Simulation summary

A Ga atom (bonded to 4 O; 2.76 Å from the defect) at an O vacancy (charge 0; the missing O was bonded to 2 Ga and 1 Zn; nearest metals Zn at 1.3 Å, Ga at 1.6 Å, Ga at 2.8 Å, Ga at 3.2 Å and Ga at 3.5 Å) in amorphous Ga-Zn oxide (Ga:Zn = 2:1) was studied in r2SCAN (remark: not checked against measurements; a learned potential made the glass; includes a lasting rearrangement of the glass; with the core hole its sign may differ), where its initial-state Ga 1s binding-energy shift (relative to its element's mean in the defect-free film) equals 0.23 eV and its initial-state Ga 1s binding-energy shift (relative to the same atom without the defect) equals -0.09 eV.
Within r2SCAN, a Ga atom (with a share of the trapped electrons; neighbours O at 1.90, 1.96 and 1.96 Å; nearest metal Ga at 2.48 Å; 2.41 Å from the defect) at interstitial H (charge -1; as a hydroxyl; nearest metals Ga at 2.4 Å, Ga at 2.5 Å, In at 2.6 Å, Ga at 3.0 Å and Ga at 3.1 Å) in non-crystalline In-Ga oxide of metal composition In:Ga = 1:5 (remark: not checked against measurements; a learned potential made the glass; metals trap two of the electrons, and in HSE06 such forms are almost never as stable as charge +1; without the cell's charged background, about 0.2 eV higher per unit of positive charge; with the core hole its sign may differ) is found to have an initial-state Ga 1s binding-energy shift (relative to its element's mean in the defect-free film) of 0.05 eV and an initial-state Ga 1s binding-energy shift (relative to the same atom without the defect) of -0.10 eV.
A Ga atom (bonded to 4 O; to 5 O without the defect; 2.44 Å from the defect) at an O vacancy holding one H (charge +1; as H on metal; the missing O was bonded to 1 Ga and 2 Zn; nearest metals Zn at 1.7 Å, Zn at 1.9 Å, Ga at 2.4 Å, Zn at 2.8 Å and Zn at 2.8 Å) in non-crystalline Ga-Zn oxide of metal composition Ga:Zn = 1:5 was studied in r2SCAN (remark: not checked against measurements; a learned potential made the glass; without the cell's charged background, about 0.2 eV higher per unit of positive charge; with the core hole its sign may differ), where its initial-state Ga 1s binding-energy shift (relative to its element's mean in the defect-free film) equals 0.55 eV and its initial-state Ga 1s binding-energy shift (relative to the same atom without the defect) equals 0.47 eV.
A Ga atom (bonded to 4 O and 1 H; to 6 O without the defect; 2.13 Å from the defect) at an O vacancy holding one H (charge +1; as H on metal; the missing O was bonded to 3 Ga; nearest metals Ga at 1.8 Å, Ga at 2.3 Å, Ga at 3.1 Å, Zn at 3.1 Å and Ga at 3.5 Å) in amorphous Ga-Zn oxide (Ga:Zn = 5:1) was studied in r2SCAN (remark: not checked against measurements; a learned potential made the glass; without the cell's charged background, about 0.2 eV higher per unit of positive charge; with the core hole its sign may differ), where its initial-state Ga 1s binding-energy shift (relative to its element's mean in the defect-free film) equals 0.15 eV and its initial-state Ga 1s binding-energy shift (relative to the same atom without the defect) equals 0.10 eV.
A Ga atom (neighbours O at 1.89, 1.95, 1.97 and 1.98 Å; H at 1.65 Å; nearest metal Ga at 3.10 Å; 1.65 Å from the defect) at an O vacancy holding one H (charge +1; as H on metal; the missing O was bonded to 1 In and 2 Ga; nearest metals In at 1.6 Å, Ga at 1.9 Å, Ga at 3.2 Å, In at 3.2 Å and Ga at 3.3 Å) in amorphous In-Ga oxide (In:Ga = 2:1) was studied in r2SCAN (remark: not checked against measurements; a learned potential made the glass; includes a lasting rearrangement of the glass; without the cell's charged background, about 0.2 eV higher per unit of positive charge; with the core hole its sign may differ), where its initial-state Ga 1s binding-energy shift (relative to its element's mean in the defect-free film) equals -0.12 eV and its initial-state Ga 1s binding-energy shift (relative to the same atom without the defect) equals -0.17 eV.
A Ga atom (bonded to 4 O; 2.78 Å from the defect) at an O vacancy holding two H (charge 0; as two H on metals; the missing O was bonded to 1 In, 1 Ga and 1 Zn; nearest metals Zn at 2.1 Å, Ga at 2.2 Å, In at 2.6 Å, Ga at 2.8 Å and Zn at 3.1 Å) in amorphous indium gallium zinc oxide with an atomic ratio of In:Ga:Zn = 1:4:1 was studied in r2SCAN (remark: not checked against measurements; a learned potential made the glass; with the core hole its sign may differ), where its initial-state Ga 1s binding-energy shift (relative to its element's mean in the defect-free film) equals 0.01 eV and its initial-state Ga 1s binding-energy shift (relative to the same atom without the defect) equals 0.11 eV.
A Ga atom (bonded to 5 O; to 4 O without the defect; 3.65 Å from the defect) at interstitial H (charge -1; as H on metal; nearest metals Zn at 1.6 Å, Zn at 1.7 Å, Ga at 2.5 Å, Zn at 2.5 Å and Ga at 3.0 Å) in amorphous indium gallium zinc oxide with an atomic ratio of In:Ga:Zn = 2:1:3 was studied in r2SCAN (remark: not checked against measurements; a learned potential made the glass; usually not the lowest form at this charge; without the cell's charged background, about 0.2 eV higher per unit of positive charge; with the core hole its sign may differ), where its initial-state Ga 1s binding-energy shift (relative to its element's mean in the defect-free film) equals -0.13 eV and its initial-state Ga 1s binding-energy shift (relative to the same atom without the defect) equals -0.39 eV.
A Ga atom (bonded to 4 O; 2.71 Å from the defect) at an O vacancy holding one H (charge -1; as H on metal; the missing O was bonded to 2 Ga and 1 Zn; nearest metals Ga at 1.2 Å, Ga at 1.8 Å, Zn at 2.1 Å, Ga at 3.4 Å and Ga at 3.7 Å) in non-crystalline Ga-Zn oxide of metal composition Ga:Zn = 1:1 was studied in r2SCAN (remark: not checked against measurements; a learned potential made the glass; metals trap two of the electrons; without the cell's charged background, about 0.2 eV higher per unit of positive charge; with the core hole its sign may differ), where its initial-state Ga 1s binding-energy shift (relative to its element's mean in the defect-free film) equals 0.26 eV and its initial-state Ga 1s binding-energy shift (relative to the same atom without the defect) equals -0.26 eV.
Within r2SCAN, a Ga atom (bonded to 5 O; to 4 O without the defect; 2.42 Å from the defect) at interstitial H (charge +1; as a hydroxyl; nearest metals Ga at 2.4 Å, In at 2.6 Å, Ga at 3.1 Å, Ga at 3.2 Å and In at 3.2 Å) in non-crystalline In-Ga oxide of metal composition In:Ga = 1:2 (remark: not checked against measurements; a learned potential made the glass; includes a lasting rearrangement of the glass; without the cell's charged background, about 0.2 eV higher per unit of positive charge; with the core hole its sign may differ) is found to have an initial-state Ga 1s binding-energy shift (relative to its element's mean in the defect-free film) of 0.08 eV and an initial-state Ga 1s binding-energy shift (relative to the same atom without the defect) of 0.14 eV.
Within r2SCAN, a Ga atom (bonded to 4 O; 2.55 Å from the defect) at interstitial H (charge -1; as H on metal; nearest metals Zn at 1.6 Å, In at 1.9 Å, Ga at 2.5 Å, Ga at 3.0 Å and Ga at 3.4 Å) in amorphous In-Ga-Zn oxide (In:Ga:Zn = 1:1:2) (remark: not checked against measurements; a learned potential made the glass; usually not the lowest form at this charge; includes a lasting rearrangement of the glass; without the cell's charged background, about 0.2 eV higher per unit of positive charge; with the core hole its sign may differ) is found to have an initial-state Ga 1s binding-energy shift (relative to its element's mean in the defect-free film) of 0.11 eV and an initial-state Ga 1s binding-energy shift (relative to the same atom without the defect) of 0.14 eV.
A Ga atom (bonded to 5 O; 3.95 Å from the defect) at interstitial H (charge -1; as a hydroxyl; nearest metals Ga at 2.4 Å, Zn at 2.5 Å, In at 2.6 Å, Zn at 2.8 Å and Zn at 2.8 Å) in amorphous In-Ga-Zn oxide (In:Ga:Zn = 1:3:2) was studied in r2SCAN (remark: not checked against measurements; a learned potential made the glass; metals trap two of the electrons, and in HSE06 such forms are almost never as stable as charge +1; without the cell's charged background, about 0.2 eV higher per unit of positive charge; with the core hole its sign may differ), where its initial-state Ga 1s binding-energy shift (relative to its element's mean in the defect-free film) equals 0.09 eV and its initial-state Ga 1s binding-energy shift (relative to the same atom without the defect) equals 0.08 eV.
Within r2SCAN, a Ga atom (bonded to 4 O; 3.62 Å from the defect) at an O vacancy holding one H (charge +1; as H on metal; the missing O was bonded to 3 In and 1 Ga; nearest metals In at 2.3 Å, In at 2.4 Å, Ga at 2.4 Å, In at 2.5 Å and Ga at 2.8 Å) in amorphous indium gallium zinc oxide with an atomic ratio of In:Ga:Zn = 2:3:1 (remark: not checked against measurements; a learned potential made the glass; without the cell's charged background, about 0.2 eV higher per unit of positive charge; with the core hole its sign may differ) is found to have an initial-state Ga 1s binding-energy shift (relative to its element's mean in the defect-free film) of 0.52 eV and an initial-state Ga 1s binding-energy shift (relative to the same atom without the defect) of 0.13 eV.
Within r2SCAN, a Ga atom (bonded to 4 O; 3.77 Å from the defect) at interstitial H (charge -1; as a hydroxyl; nearest metals Ga at 2.4 Å, Ga at 2.4 Å, Ga at 2.5 Å, Ga at 3.0 Å and Ga at 3.2 Å) in amorphous Ga2O3 (remark: not checked against measurements; a learned potential made the glass; metals trap two of the electrons; without the cell's charged background, about 0.2 eV higher per unit of positive charge; with the core hole its sign may differ) is found to have an initial-state Ga 1s binding-energy shift (relative to its element's mean in the defect-free film) of -0.07 eV and an initial-state Ga 1s binding-energy shift (relative to the same atom without the defect) of -0.06 eV.
Within r2SCAN, a Ga atom (bonded to 5 O; 2.94 Å from the defect) at an O vacancy with one H 2.3 Å away (charge -1; as H on metal; the missing O was bonded to 2 In and 1 Zn; the metals nearest to the vacant site are In at 1.6 Å, In at 1.8 Å, Zn at 2.3 Å, Zn at 2.8 Å and Zn at 3.3 Å) in amorphous indium gallium zinc oxide with an atomic ratio of In:Ga:Zn = 2:1:2 (remark: not checked against measurements; a learned potential made the glass; metals trap two of the electrons, and in HSE06 such forms are almost never as stable as charge +1; without the cell's charged background, about 0.2 eV higher per unit of positive charge; with the core hole its sign may differ) is found to have an initial-state Ga 1s binding-energy shift (relative to its element's mean in the defect-free film) of -0.11 eV and an initial-state Ga 1s binding-energy shift (relative to the same atom without the defect) of 0.04 eV.
A Ga atom (bonded to 5 O; 3.65 Å from the defect) at an O vacancy (charge +2; the missing O was bonded to 2 Ga and 1 Zn; nearest metals Zn at 2.1 Å, Ga at 2.3 Å, Ga at 2.9 Å, Ga at 3.0 Å and Zn at 3.7 Å) in amorphous indium gallium zinc oxide with an atomic ratio of In:Ga:Zn = 1:2:1 was studied in r2SCAN (remark: not checked against measurements; a learned potential made the glass; without the cell's charged background, about 0.2 eV higher per unit of positive charge; with the core hole its sign may differ), where its initial-state Ga 1s binding-energy shift (relative to its element's mean in the defect-free film) equals 0.27 eV and its initial-state Ga 1s binding-energy shift (relative to the same atom without the defect) equals 0.25 eV.
A Ga atom (bonded to 4 O; 3.82 Å from the defect) at an O vacancy with one H 2.3 Å away (charge -1; as H on metal; the missing O was bonded to 4 In; the metals nearest to the vacant site are Ga at 1.6 Å, In at 2.2 Å, In at 2.3 Å, In at 2.6 Å and In at 3.7 Å) in amorphous In-Ga oxide (In:Ga = 3:1) was studied in r2SCAN (remark: not checked against measurements; a learned potential made the glass; it may ionize in a larger cell; metals trap two of the electrons, and in HSE06 such forms are almost never as stable as charge +1; without the cell's charged background, about 0.2 eV higher per unit of positive charge; with the core hole its sign may differ), where its initial-state Ga 1s binding-energy shift (relative to its element's mean in the defect-free film) equals -0.14 eV and its initial-state Ga 1s binding-energy shift (relative to the same atom without the defect) equals 0.10 eV.